When cubic platinum monosilicide (PtSi) (F-43m, #216) is calculated with PET-OMat-S (machine-learned potential), the incompressibility is 126 GPa.

We ran HSE06@PBE on monoclinic NaKH2O2 (Pm, #6) and found that its calculated band gap E_g is 4.65 eV.